[r2SCAN+rVV10] anti-Ruddlesden-Popper Sr₄Sb₂O: G-modulus = 31.8 GPa, Young modulus = 77.8 GPa, Poisson ratio (ν) = 0.22, crystallographic density D_x = 4.79 g/cm3, modulus of hydrostatic compression = 46.7 GPa, universal elastic anisotropy index = 0.10